{"formula": "InGaZnO₄ (amorphous, quench rate = 3 K/ps)", "case": "In atom (bonded to 6 O; 3.94 Å from the defect) at an O vacancy (charge 0; the missing O was bonded to 2 In and 1 Ga; nearest metals Ga at 1.6 Å, In at 1.8 Å, In at 2.4 Å, Ga at 3.3 Å and Zn at 3.4 Å)", "xc": "LAK on r²SCAN geometries", "remark": "such values missed their lab check, which had only other elements; a learned potential made the glass", "C_Q (e²qQ/h) of ¹¹⁵In [MHz]": 148}